{"compound": "a-SiO2 with Si-CH3 species at an areal density of 4.1 nm⁻²", "system": "etch step (*O)3Si(CH3) + HF(g) + NH3(g) → (*O)2SiF(CH3) + *OH + NH3(g) (HF breaking the Si-O back bond, with NH3 as the proton's relay), at the silicon atom originally bound to oxygen at 1.61, 1.64 and 1.66 Å and to carbon at 1.84 Å, with the 1.66 Å bond being cleaved, 1.45 nm² slab model", "method": "r²SCAN+rVV10", "remark": "one patch of a glass that a learned potential made; one site of one small amorphous model", "change in zero-point energy from the adsorbed reactant to the transition state [eV]": 0.01, "ZPE correction to the transition-state energy relative to the separated reactants [eV]": 0.17, "zero-point contribution to the pre-reaction co-adsorption energy of the two molecules [eV]": 0.16}
{"compound": "Si(111) with a monolayer of H (one on each outermost Si atom)", "system": "etch step (*Si)3Si(NH2) + HCl(g) → (*Si)2SiCl(NH2) + *SiH (HCl breaking the Si-Si back bond), simulation box with 1.15 nm² in-plane area", "method": "r²SCAN+rVV10", "change in zero-point energy from the adsorbed reactant to the transition state [eV]": -0.08, "ZPE correction to the transition-state energy relative to the separated reactants [eV]": -0.01, "vibrational zero-point correction to ΔE_ads of the unreacted molecule [eV]": 0.07, "ΔZPE of reaction, from isolated reactants to product [eV]": 0.08}